Computed values

monoclinic S8SnTaTiV [P2/m]
functional: rev-vdW-DF2
magnetic moment: 0.1 μ_B/atom

trigonal AuIn2Pd [P-3m1], (10-10) surface plane, 10.9 Å film
functional: BEEF-vdW
work function: 4.1 eV

Cu3Sn, film with its surfaces parallel to the (111) planes, about 9 Å thick
functional: WC
average DOS within approximately ±0.2 eV of the Fermi level: 0.437 states/eV per atom

tetragonal CrFrK2O4 [I-42m], (100) surface plane, 15.9 Å film
functional: PBEsol
magnetic moment: 0.1 μ_B/atom

trigonal CHo2N2O2 [P-3m1]
functional: PBEsol
magnetic moment: 1.1 μ_B/atom

orthorhombic LaSn [Cmcm], (001) surface plane, 11.0 Å film
functional: r²SCAN+SOC
average DOS within approximately ±0.2 eV of the Fermi level: 0.789 states/eV per atom

Zr2Sn3S3Se7 [P1], neutral Se vacancy (site 4 of 7), 30-atom cell, from the pure elements
functional: SevenNet-l3i5+D3(BJ) (machine-learned potential)
defect formation enthalpy ΔH_f: 1.3 eV

triclinic C6Hf3NbTa2 [P-1], neutral Vac(C) (next to 3 Hf, 2 Nb and 1 Ta), 24-atom cell
functional: PBEsol
average DOS within approximately ±0.4 eV of the Fermi level: 0.296 states/eV per atom

orthorhombic Ba2CuF6 [Cmce]
functional: PBEsol
E_f: -3.1 eV/atom

tetragonal AlCo2Ti2 [P4/mbm], (100) surface plane, 6.8 Å film
functional: r2SCAN
mean nearest-neighbour (NN) spacing: 2.434 angstrom
distance between the top and bottom atomic planes of the slab: 5.415 angstrom
minimum atomic pair distance r_min: 2.343 angstrom

rhombohedral ordered PdBiTe0.25Se0.75 [R3]
functional: r2SCAN
E_f: -0.4 eV/atom

tetragonal C2Hf4N3Zr [I4mm], (110) surface plane, 4.6 Å film
functional: PBEsol
calculated energy band gap: 0.0 eV